DFT results

TiMoN2 (P-3m1), (10-10) surface, 4.9 Å film by r2SCAN => E$_{vac}$ − E$_F$ 4.33 eV
MnPt$_7$Si$_2$ (I4/mmm, no. 139), (100) facet, slab thickness = 7.9 Å by LDA (remark: not the ground state) => E$_{vac}$ − E$_F$ 5.29 eV